Formula  Symmetry  System  Theory  Magnetic moment on the Si atom [μ_B]  Ω$_{rel}$ [Å3]  Nearest Si–Zr separation [Å]
zirconium (Zr)  P6$_3$/mmc  Si$_{\mathrm{i}}$ defect  r2SCAN meta-GGA  0.0  20.3  2.51